Within DFT-PBEsol, a Si-on-P substitution (10-fold site) in Cs3RbCu2P2 (Pm) (substituted fraction x = 1/8) is found to have a substitution energy of 2.0 eV. Within hybrid DFT (HSE06), an Al-on-In substitution in Y6FeIn2 (P-62m) (substituted fraction x = 1/6) (remark: doubtful: it includes the strain energy of another functional's geometry) is found to have a substitution energy of 0.5 eV. A Te-on-As substitution (site 1 of 4) in Ga2AlAs2Sb (P3m1) (substituted fraction x = 1/12) was studied in DFT (r2SCAN) (remark: doubtful), where its substitution energy equals 0.8 eV. A Nb-on-Sc substitution in ScCuIn (P6_3/mmc) (substituted fraction x = 1/12) was studied in DFT-PBEsol, where its substitution energy equals 1.2 eV. A Ni-on-Au substitution in L11 AuCu (substituted fraction x = 1/16) was studied in hybrid DFT (HSE06), where its substitution energy equals 0.4 eV. Within hybrid DFT (HSE06), a Mn-on-In substitution in delafossite AgInO2 (R-3m) (substituted fraction x = 1/7) is found to have a substitution energy of -0.3 eV. Hf substituting for Ti in ZrTiTa2N4 (Pmm2) (1 in 4) was studied in r2SCAN+SOC, where its substitution energy equals -0.1 eV. Within DFT (r2SCAN), Zn substituting for Ga (next to 4 As) in Ga5As4Sb (I-4) (1 in 20) (remark: doubtful) is found to have a substitution energy of 0.6 eV. An Al-on-Ga substitution in Mg5GaSn (P4/mmm) (substituted fraction x = 1/8) was studied in r2SCAN+SOC, where its substitution energy equals 0.7 eV. A Pb-on-Ir substitution in Ir2S3 (Pbcn) (substituted fraction x = 1/16) was studied in DFT (r2SCAN), where its substitution energy equals 2.4 eV. Within DFT-PBEsol, a Pb-on-Ga substitution (next to 12 Ga) in HfGa7 (Fm-3m) (substituted fraction x = 1/28) is found to have a substitution energy of 0.7 eV. Si substituting for Al in ScInAlN3 (P2/m) (1 in 4) was studied in hybrid DFT (HSE06) (remark: doubtful: it includes the strain energy of another functional's geometry), where its substitution energy equals 2.4 eV. Within PET-OMat-S (machine-learned potential), a Mo-on-Cr substitution in C40 CrSi2 (P6_222) (substituted fraction x = 1/9) is found to have a substitution energy of -0.1 eV. Within hybrid DFT (HSE06), a Sb-on-Si substitution in LaAuZn2Si (C2) (substituted fraction x = 1/5) (remark: doubtful: it includes the strain energy of another functional's geometry) is found to have a substitution energy of -0.3 eV. An Au-on-Pt substitution in Zr4PtCu (P4/mmm) (substituted fraction x = 1/4) was studied in rVV10 (remark: doubtful: it includes the strain energy of another functional's geometry), where its substitution energy equals 1.0 eV. Within r2SCAN+SOC, As substituting for Ga (site 1 of 2) in hexagonal Ga2S3 (P61) (1 in 12) (remark: doubtful: it includes the strain energy of another functional's geometry) is found to have a substitution energy of 2.5 eV. An In-on-Ag substitution in SrLa2Ag2Al7 (C2/m) (substituted fraction x = 1/6) was studied in SG4 (remark: doubtful: it includes the strain energy of another functional's geometry), where its substitution energy equals 0.3 eV. A Sc-on-Hf substitution in HfPt2Ni (P4/mmm) (substituted fraction x = 1/8) was studied in r2SCAN+rVV10, where its substitution energy equals -0.3 eV. Within SCAN+rVV10, a Ta-on-Ru substitution in Sr3CoRuO6 (R-3c) (substituted fraction x = 1/4) (remark: doubtful: it includes the strain energy of another functional's geometry) is found to have a substitution energy of -6.1 eV. Within PET-OMat-S (machine-learned potential), a Sn-on-Hf substitution in Ca3Hf2TaN6 (C2/m) (substituted fraction x = 1/6) is found to have a substitution energy of 5.5 eV. Within PET-OMat-S (machine-learned potential), a Nb-on-Mo substitution in Ti4MoCu3 (P4/mmm) (substituted fraction x = 1/4) is found to have a substitution energy of 0.6 eV. A Mn-on-Co substitution (site 1 of 3) in FeCo3B4 (Pm) (substituted fraction x = 1/12) was studied in DFT-PBEsol, where its substitution energy equals 0.1 eV. Au substituting for Pd in Ca2PdNi3As4 (P-4m2) (1 in 4) was studied in DFT (LDA) (remark: doubtful: it includes the strain energy of another functional's geometry), where its substitution energy equals 1.0 eV. A Zr-on-Bi substitution (site 1 of 2) in Sr2Bi2O5 (P2_1/m) (substituted fraction x = 1/8) was studied in hybrid DFT (HSE06) (remark: doubtful: it includes the strain energy of another functional's geometry), where its substitution energy equals -4.4 eV.